Simulation summary

ωB97M-V//ωB97X-D3(BJ) run on gaseous NiF(OH), name: fluoro(hydroxo)nickel (remark: not checked against measurements) finished: vertical ionization energy = 11.22 eV, adiabatic ionization energy = 11.07 eV, vertical electron affinity = 1.66 eV, adiabatic electron affinity = 1.88 eV, anion vertical detachment energy = 2.09 eV
DD-r2SCAN run on InGaZnO4 (space group P2/m), Al on Ga's site next to interstitial O, with its cations ordered, in its lowest form at each charge (remark: the supercell may bias an open shell's anisotropy; not checked against measurements) finished: lowest principal value of the elastic dipole (positive if it expands the crystal) (charge +1, Fermi level at the valence band top) = 3.4 eV, middle principal value of the elastic dipole (positive if it expands the crystal) (charge +1, Fermi level at the valence band top) = 6.2 eV, highest principal value of the elastic dipole (positive if it expands the crystal) (charge +1, Fermi level at the valence band top) = 20.1 eV
transition-state theory on rev-vdW-DF2//r2SCAN+rVV10 run on α-cristobalite SiO2(101) with single silanols (one OH per surface Si) at 4.9 per nm², reaction O-H* + O-BCl2* → (O)2BCl* + HCl (later ligand exchange; following O-H* + BCl3 → O-BCl2* + HCl; the grafted B is bonded to one O of the surface), 1.63 nm² slab cell (remark: r2SCAN+rVV10 missed its lab check on barriers) finished: log10 of the rate constant of crossing the barrier in s⁻¹ (100 °C) = 1.7, log10 of the rate constant of crossing the barrier in s⁻¹ (200 °C) = 3.5, log10 of the rate constant of crossing the barrier in s⁻¹ (300 °C) = 4.7, log10 of the rate constant of crossing the barrier in s⁻¹ (400 °C) = 5.6
HSE06 run on monoclinic HfO2(001)/amorphous SiO2 stack, Hf atom (bonded to 7 O at 1.94 to 2.65 Å; 0.6 Å into the monoclinic HfO2 from the interface) in a stack (remark: one small model of the interface) finished: intrinsic-atomic-orbital (IAO) charge of Hf (ground state) = 1.64 e